{"compound": "rutile germanium dioxide", "system": "W_Ge center, charge state +1, 1 unpaired electron", "method": "DFT-HSE06", "distance from W to O (the 2 nearest O) [Å]": 1.93, "stretching force constant between W and O (the 2 nearest O) [eV/Å²]": 9.6, "distance from W to O (the 3rd to 6th nearest O) [Å]": 1.94, "stretching force constant between W and O (the 3rd to 6th nearest O) [eV/Å²]": 13.0}